{"formula": "ZnCdSSe", "sg": "#156", "case": "neutral S vacancy defect, 36-atom host supercell, chemical potentials taken from the elemental phases", "xc": "r2SCAN", "remark": "doubtful: it includes the strain energy of another functional's geometry", "formation energy [eV]": 3.34}
{"formula": "ThTc2Si2", "sg": "I4/mmm", "case": "neutral Si-on-Tc antisite, under +1.6% of biaxial strain in the (001) plane (on the ordered crystal's own axes), 25-atom cell, from the pure elements", "xc": "PBEsol", "formation energy [eV]": 0.59}